| Formula | Case | Functional | Remark | Result |
|---|---|---|---|---|
| amorphous In3GaZn2O8 capped with amorphous HfO2 | O atom (bonded to 1 Zn at 1.94 Å and 2 Hf at 2.03 to 2.15 Å; 0.1 Å into the amorphous HfO2 from the interface) in a stack | r2SCAN ΔSCF on HSE06 geometries | atoms' shifts narrowly missed their lab check; one small model of the interface | core-level O 1s binding-energy shift (relative to the mean line inside the amorphous HfO2) -0.01 eV |
| SiO2/Si0.75Ge0.25(001) strained to Si | O atom (bonded to 2 Si at 1.62 to 1.71 Å with an angle of 167°; 3.8 Å from the defect's centre; 0.1 Å into the amorphous SiO2 from the interface) at a Si vacancy (charge -1; spin moment 1 μB; 3.4 Å into the Si0.75Ge0.25 from the interface) in a stack | PBEsol ΔSCF on HSE06 geometries | atoms' shifts narrowly missed their lab check; one small model of the interface; the alloy is an ordered stand-in; the mean of any spin-split line; atoms move off their sites; a bond of the stack has broken; the defect has rebonded away from its first site | core-level O 1s binding-energy shift (relative to the mean line inside the amorphous SiO2 without the defect) -1.73 eV |
| amorphous InGaZnO4 | O atom (neighbours Zn at 1.89 Å (which has 4 O), Zn at 1.94 Å (3 O), In at 2.05 Å (4 O), Zn at 2.33 Å (5 O); 3.89 Å from the defect) at an O vacancy with one H 2.7 Å away (charge -1; as H on metal; the missing O was bonded to 1 In and 3 Zn; the metals nearest to the vacant site are In at 1.4 Å, Zn at 2.2 Å, Zn at 2.4 Å, Zn at 3.0 Å and In at 3.2 Å) | r2SCAN ΔSCF | not checked against measurements; a learned potential made the glass; metals trap two of the electrons, and in HSE06 such forms are almost never as stable as charge +1; includes a lasting rearrangement of the glass; without the cell's charged background, about 0.2 eV higher per unit of positive charge | core-level O 1s binding-energy shift (relative to its element's mean in the defect-free film) -0.79 eV |
| Cl-terminated Si0.5Ge0.5(100)-(2×1) (one Cl per dimer atom) | O atom (in OH; bonded to H, and to 2 Si of the surface) of reacted H2O2 (split into 2 × OH (on Si)), surface concentration Γ = 0.82 nm⁻² | r2SCAN ΔSCF on r2SCAN+rVV10 geometries | not checked against measurements; one random arrangement of the alloy; other products may be lower | core-level O 1s binding-energy shift (relative to O bonded to H and O in gaseous H2O2) -2.39 eV; initial-state part of the O 1s shift (relative to O bonded to H and O in gaseous H2O2) 0.99 eV; final-state (screening) part of the O 1s shift (relative to O bonded to H and O in gaseous H2O2) -3.38 eV |
| α-cristobalite SiO2(101) with 4.9 Q³ silanols/nm² | O atom (in C3H8O3V; bonded to H and V; donating an H bond to O) of the adsorbed product of the step O-VO(OiPr)2* + H2O → O-VO(OH)(OiPr)* + iPrOH (earlier: VO(OiPr)3 binds at O-H and loses OiPr as iPrOH), surface concentration Γ = 0.61 nm⁻² | r2SCAN ΔSCF on r2SCAN+rVV10 geometries | not checked against measurements; the product may have lower forms | core-level O 1s binding-energy shift (relative to O bonded to V in gaseous VO(OiPr)3) 1.08 eV; initial-state part of the O 1s shift (relative to O bonded to V in gaseous VO(OiPr)3) 0.91 eV; final-state (screening) part of the O 1s shift (relative to O bonded to V in gaseous VO(OiPr)3) 0.17 eV |
| (-111)-oriented monoclinic HfO2 after surface hydroxylation (2.3 × 10¹⁴ terminal and 2.3 × 10¹⁴ bridging OH groups/cm²) | O atom (bonded to C; O-C 1.15 Å) of intact adsorbed Cr(CO)6, surface concentration Γ = 0.76 nm⁻² | r2SCAN ΔSCF on r2SCAN+rVV10 geometries | not checked against measurements; a bond of the surface opens | core-level O 1s binding-energy shift (relative to O bonded to C in gaseous Cr(CO)6) -1.88 eV; initial-state part of the O 1s shift (relative to O bonded to C in gaseous Cr(CO)6) -0.82 eV; final-state (screening) part of the O 1s shift (relative to O bonded to C in gaseous Cr(CO)6) -1.06 eV |
| amorphous InGa3Zn2O8 capped with amorphous Al2O3 | O atom (bonded to 1 O at 1.46 Å and 2 Al at 1.87 to 1.90 Å; bonded to the added O; 3.4 Å into the amorphous Al2O3 from the interface) at interstitial O (charge 0; 2.9 Å into the amorphous Al2O3 from the interface) in a stack | PBEsol ΔSCF on HSE06 geometries | atoms' shifts narrowly missed their lab check; one small model of the interface; includes a wider rearrangement of the stack; a final state kept from drawing electrons into an empty level | core-level O 1s binding-energy shift (relative to the same atom without the defect) 2.46 eV; initial-state part of the O 1s shift (relative to the same atom without the defect) 2.80 eV; final-state (screening) part of the O 1s shift (relative to the same atom without the defect) -0.34 eV |
| indium gallium oxide (amorphous, 1 In per 1 Ga) | O atom (neighbours Ga at 1.84 Å (which has 4 O), In at 2.09 Å (4 O), In at 2.15 Å (6 O); 3.58 Å from the defect) at an O vacancy holding one H (charge -1; as H on metal; the missing O was bonded to 4 In; nearest metals In at 2.0 Å, In at 2.1 Å, In at 2.3 Å, In at 2.4 Å and In at 3.8 Å) | HSE06 ΔSCF on r2SCAN geometries | not checked against measurements; a learned potential made the glass; it may ionize in a larger cell; metals trap two of the electrons, and in HSE06 such forms are almost never as stable as charge +1; without the cell's charged background, about 0.2 eV higher per unit of positive charge | core-level O 1s binding-energy shift (relative to its element's mean in the defect-free film) 0.05 eV |
| non-crystalline In–Ga–Zn oxide with [In]:[Ga]:[Zn] = 4:1:1 | O atom (of those within 4 Å) whose 1s level changes most at an O vacancy holding one H (charge -1; with two electrons trapped on metals) | r2SCAN ΔSCF | not checked against measurements; a learned potential made the glass; without the cell's charged background, about 0.2 eV higher per unit of positive charge; most sites may ionize in a larger cell; some sites aren't minima in HSE06; some sites include a lasting rearrangement of the glass; most sites are probably less stable than at charge +1 | core-level O 1s binding-energy shift (relative to its element's mean in the defect-free film, mean over 23 sites) -0.35 eV; core-level O 1s binding-energy shift (relative to its element's mean in the defect-free film, lowest of 23 sites) -0.96 eV; core-level O 1s binding-energy shift (relative to its element's mean in the defect-free film, highest of 23 sites) 1.03 eV; core-level O 1s binding-energy shift (relative to its element's mean in the defect-free film, mean over the 3 sites where it's bonded to 2 In and 1 Zn) -0.81 eV; core-level O 1s binding-energy shift (relative to its element's mean in the defect-free film, mean over the 6 sites where it's bonded to 3 In) -0.73 eV; core-level O 1s binding-energy shift (relative to its element's mean in the defect-free film, mean over the 5 sites where it's bonded to 3 In and 1 Ga) -0.04 eV |
| non-crystalline In–Ga–Zn oxide with [In]:[Ga]:[Zn] = 1:2:1 | hydroxyl's O at interstitial H (charge +1) | r2SCAN ΔSCF | a learned potential made the glass; without the cell's charged background, about 0.2 eV higher per unit of positive charge; some sites include a lasting rearrangement of the glass | core-level O 1s binding-energy shift (relative to its element's mean in the defect-free film, mean over 32 sites) 1.49 eV; core-level O 1s binding-energy shift (relative to its element's mean in the defect-free film, lowest of 32 sites) 0.75 eV; core-level O 1s binding-energy shift (relative to its element's mean in the defect-free film, highest of 32 sites) 2.34 eV; core-level O 1s binding-energy shift (relative to its element's mean in the defect-free film, mean over the 8 sites where it's bonded to 2 Ga) 1.79 eV; core-level O 1s binding-energy shift (relative to its element's mean in the defect-free film, mean over the 5 sites where it's bonded to 1 Ga and 1 Zn) 1.44 eV; core-level O 1s binding-energy shift (relative to its element's mean in the defect-free film, mean over the 3 sites where it's bonded to 2 In and 1 Zn) 1.33 eV |
| amorphous In-Ga-Zn oxide (In:Ga:Zn = 2:1:1) | O atom (neighbours Ga at 1.84 Å (which has 5 O), In at 2.11 Å (6 O), In at 2.30 Å (6 O), In at 2.39 Å (5 O); 2.74 Å from the defect) at interstitial H (charge -1; as H on metal; nearest metals In at 1.8 Å, Ga at 1.9 Å, Ga at 2.7 Å, Ga at 3.2 Å and In at 3.2 Å) | LAK ΔSCF on r2SCAN geometries | not checked against measurements; a learned potential made the glass; the structure isn't a minimum in HSE06; usually not the lowest form at this charge; includes a lasting rearrangement of the glass; without the cell's charged background, about 0.2 eV higher per unit of positive charge | core-level O 1s binding-energy shift (relative to its element's mean in the defect-free film) -0.27 eV |
| clean Co(0001) | O atom (bonded to C, and to Co of the surface; one of 2 alike) of intact adsorbed tricarbonyl(1,3-cyclohexadiene)ruthenium, surface concentration Γ = 1.19 nm⁻² | r2SCAN ΔSCF on r2SCAN+rVV10 geometries | not checked against measurements | core-level O 1s binding-energy shift (relative to O bonded to C in gaseous Ru(chd)(CO)3, after adding the adsorbate-free surface's work function) -3.36 eV; initial-state part of the O 1s shift (relative to O bonded to C in gaseous Ru(chd)(CO)3, after adding the adsorbate-free surface's work function) -0.23 eV; final-state (screening) part of the O 1s shift (relative to O bonded to C in gaseous Ru(chd)(CO)3, after adding the adsorbate-free surface's work function) -3.13 eV |
| HfO2/SiO2 on strained Si0.75Ge0.25(001) lattice-matched in plane to Si | added O atom (bonded to 1 H at 0.96 Å and 1 Si at 1.66 Å with an angle of 117°; 0.8 Å into the amorphous SiO2 from the Si0.75Ge0.25/SiO2 interface at the channel's lower face) at a Si dangling bond (backed by two Ge and one Si) with added OH (charge 0; 0.3 Å into the amorphous SiO2 from the Si0.75Ge0.25/SiO2 interface at the channel's lower face) in a stack | PBEsol ΔSCF on HSE06 geometries | atoms' shifts narrowly missed their lab check; one small model of the interface; the alloy is an ordered stand-in | core-level O 1s binding-energy shift (relative to the mean line inside the amorphous SiO2 on the channel's upper face without the defect) -0.27 eV; initial-state part of the O 1s shift (relative to the mean line inside the amorphous SiO2 on the channel's upper face without the defect) 0.22 eV; final-state (screening) part of the O 1s shift (relative to the mean line inside the amorphous SiO2 on the channel's upper face without the defect) -0.49 eV |
| non-crystalline In–Ga–Zn oxide with [In]:[Ga]:[Zn] = 2:1:2 | O atom (neighbours Zn at 1.88 Å (which has 3 O), In at 2.01 Å (4 O), In at 2.08 Å (6 O); 2.96 Å from the defect) at an O vacancy holding one H (charge +1; as H on metal; the missing O was bonded to 1 In, 1 Ga and 1 Zn; nearest metals Ga at 1.9 Å, Zn at 2.2 Å, Zn at 2.7 Å, In at 3.0 Å and Ga at 3.7 Å) | LAK ΔSCF on r2SCAN geometries | not checked against measurements; a learned potential made the glass; without the cell's charged background, about 0.2 eV higher per unit of positive charge | core-level O 1s binding-energy shift (relative to its element's mean in the defect-free film) -0.06 eV |
| a-Al2O3/1L-MoS2 heterostructure | O atom (bonded to 2 Al at 1.71 to 1.72 Å with an angle of 116°; 0.0 Å from the defect's centre; 1.1 Å into the amorphous Al2O3 from the interface) at an O dangling bond (backed by two Al) (charge -1; 1.1 Å into the amorphous Al2O3 from the interface) in a stack | HSE06 ΔSCF on HSE06+D3(BJ) geometries | atoms' shifts narrowly missed their lab check; one small model of the interface; includes a wider rearrangement of the stack; not converged with the cell's size | core-level O 1s binding-energy shift (relative to the same atom without the defect) -2.88 eV |
| indium gallium oxide (amorphous, 1 In per 2 Ga) | O atom (of a hydroxyl; neighbours Ga at 1.89 Å (which has 5 O), Ga at 1.94 Å (4 O); H at 0.984 Å; 0.98 Å from the defect) at an O vacancy holding two H (charge +2; as one H on metal and a hydroxyl; the missing O was bonded to 3 Ga; nearest metals Ga at 2.0 Å, Ga at 2.1 Å, Ga at 2.3 Å, Ga at 2.8 Å and Ga at 3.1 Å) | r2SCAN ΔSCF | a learned potential made the glass; without the cell's charged background, about 0.2 eV higher per unit of positive charge | core-level O 1s binding-energy shift (relative to its element's mean in the defect-free film) 1.50 eV |
| amorphous SiO2 capped with amorphous HfO2 | O atom (bonded to 3 Hf at 2.00 to 2.29 Å; 2.4 Å from the defect's centre; 1.7 Å into the amorphous HfO2 from the interface) at interstitial H (charge -1; 0.4 Å into the amorphous SiO2 from the interface) in a stack | r2SCAN ΔSCF on HSE06 geometries | atoms' shifts narrowly missed their lab check; one small model of the interface; includes a wider rearrangement of the stack; not converged with the cell's size | core-level O 1s binding-energy shift (relative to the same atom without the defect) -1.56 eV |
| orthorhombic Hf0.5Zr0.5O2(100) on amorphous SiO2 | O atom (bonded to 1 Hf at 1.92 Å and 1 Zr at 1.97 Å with an angle of 118°; 2.6 Å from the defect's centre; 0.4 Å into the orthorhombic Hf0.5Zr0.5O2 from the interface) at an O vacancy (charge -2; 3.0 Å into the orthorhombic Hf0.5Zr0.5O2 from the interface) in a stack | PBEsol ΔSCF on HSE06 geometries | atoms' shifts narrowly missed their lab check; one small model of the interface; the alloy is an ordered stand-in | core-level O 1s binding-energy shift (relative to the same atom without the defect) -0.74 eV; initial-state part of the O 1s shift (relative to the same atom without the defect) -0.53 eV; final-state (screening) part of the O 1s shift (relative to the same atom without the defect) -0.21 eV |
| amorphous Al2O3 on amorphous InGaZn4O7 | O atom (bonded to 3 Al at 1.73 to 1.82 Å; 3.3 Å from the defect's centre; 4.1 Å into the amorphous Al2O3 from the interface) at an O vacancy with 2 N in place of 2 O beside it (charge +5; spin moment 1 μB; 0.9 Å into the amorphous Al2O3 from the interface) in a stack | HSE06 ΔSCF | atoms' shifts narrowly missed their lab check; one small model of the interface; the mean of any spin-split line; includes a wider rearrangement of the stack; atoms move off their sites | core-level O 1s binding-energy shift (relative to the same atom without the defect) 2.61 eV |
| amorphous In-Ga-Zn oxide (In:Ga:Zn = 2:3:1) | O atom (neighbours Ga at 1.80 Å (which has 4 O), Ga at 1.92 Å (4 O), In at 2.21 Å (6 O); 3.4 Å from the defect) at an O vacancy holding one H (charge +1; as H on metal; the missing O was bonded to 1 In and 2 Ga; nearest metals Ga at 1.6 Å, In at 2.5 Å, Ga at 2.8 Å, Ga at 2.8 Å and In at 3.2 Å) | LAK ΔSCF on r2SCAN geometries | not checked against measurements; a learned potential made the glass; includes a lasting rearrangement of the glass; without the cell's charged background, about 0.2 eV higher per unit of positive charge | core-level O 1s binding-energy shift (relative to its element's mean in the defect-free film) 0.04 eV |
| metal-insulator-metal stack (amorphous SiO2, Ru(0001) electrodes, O excess of 1.1 atoms/nm²) | O atom (bonded to 1 Si at 1.61 Å and 1 Ru at 2.04 Å with an angle of 146°; 2.1 Å from the defect's centre; 2.0 Å into the amorphous SiO2 from the electrode's outer plane) at an O vacancy (3.8 Å into the amorphous SiO2 from the electrode's outer plane) in a stack | r2SCAN ΔSCF | atoms' shifts narrowly missed their lab check; one small model of the interface | core-level O 1s binding-energy shift (relative to the same atom without the defect) -0.70 eV |
| indium zinc oxide (amorphous, 1 In per 2 Zn) | O atom (neighbours Zn at 1.91 Å (which has 4 O), Zn at 1.93 Å (4 O), In at 2.15 Å (5 O); 3.14 Å from the defect) at an O vacancy (charge +2; the missing O was bonded to 1 In and 3 Zn; nearest metals Zn at 2.5 Å, In at 2.8 Å, Zn at 2.9 Å, Zn at 3.0 Å and Zn at 3.1 Å) | HSE06 ΔSCF on r2SCAN geometries | not checked against measurements; a learned potential made the glass; without the cell's charged background, about 0.2 eV higher per unit of positive charge | core-level O 1s binding-energy shift (relative to its element's mean in the defect-free film) -0.30 eV |
| bare TiN(100) | O atom (in C4H10O3P; bonded to H and P) of reacted BuPO3H2 (split into C4H10O3P (on Ti) and H (on Ti)), coverage 0.56 per nm² | RPBE ΔSCF on r2SCAN+rVV10 geometries | not checked against measurements; other products may be lower; the hole is probably overscreened in this small cell | core-level O 1s binding-energy shift (relative to O bonded to H and P in gaseous BuPO3H2, after adding the adsorbate-free surface's work function) -4.33 eV |
| amorphous In-Zn oxide (In:Zn = 5:1) | O atom (of those within 4 Å) whose 1s level changes most at an O vacancy (charge 0) | HSE06 ΔSCF on r2SCAN geometries | not checked against measurements; a learned potential made the glass; most sites may ionize in a larger cell; some sites aren't minima in HSE06; some sites include a lasting rearrangement of the glass | core-level O 1s binding-energy shift (relative to its element's mean in the defect-free film, mean over the 8 sites where it's bonded to 3 In and 1 Zn) 0.28 eV; core-level O 1s binding-energy shift (relative to its element's mean in the defect-free film, mean over the 4 sites where it's bonded to 4 In) 0.19 eV |